Computed values

Within r²SCAN+rVV10, a (001)-oriented SrRuO3/P4mm-BaTiO3/SrRuO3 heterostructure with RuO2-terminated electrodes under short-circuit boundary conditions (17 cation planes thick, ending in BaO, cubic perovskite SrRuO3 strained to fit the film, abrupt single-domain model, with Pb in place of all the outermost cations at its top interface, polarized away from the top interface, planes counted from the interface that the polarization points away from) (remark: not checked against measurements) is found to have a N(E_F) in cation plane 7 of 1.5e-06 per eV per cation, a N(E_F) in cation plane 8 of 2.6e-06 per eV per cation, a N(E_F) in cation plane 9 of 1.5e-07 per eV per cation, a N(E_F) in cation plane 10 of 1.4e-05 per eV per cation, a N(E_F) in cation plane 11 of 1.4e-06 per eV per cation and a N(E_F) in cation plane 12 of 0.00025 per eV per cation. the reaction AlH(N(CH3)2)2* → AlH(N(CH3)2)* + N(CH3)2* on Al/Sc-terminated Al3Sc(111) was studied in rev-vdW-DF2 (remark: this method puts whole depositions too far uphill), where its ΔE_r (each adsorbed species calculated separately) equals 0.18 eV. Within RPBE on r²SCAN+rVV10 geometries, one chromium atom on an unsupported 1H-MoTe2 monolayer with a pair of tellurium vacancies stacked directly above one another in the two faces (remark: the same calculation in r2SCAN+rVV10 missed its lab check) is found to have a binding strength at the deepest site, measured from the isolated atom (positive if bound) of 1.98 eV, an energy of the transition state for crossing the sheet, with the free atom as zero of -1.24 eV, an energy at the most stable site relative to an adatom on the pristine sheet of -1.32 eV and an energy at the top of the pass-through path measured from the adatom state on the pristine monolayer of -0.59 eV. Within scalar-relativistic r²SCAN, a single gas-phase pair of neutral Zn and Ta atoms (lowest state identified, negative values mean the tantalum end is negative) is found to have a μ at 0.8 Å separation of 3.76 D, a μ at 0.9 Å separation of 1.86 D, a μ at 1 Å separation of 2.17 D, a μ at 1.1 Å separation of 2.34 D, a μ at 1.2 Å separation of 2.40 D and a μ at 1.3 Å separation of 2.40 D.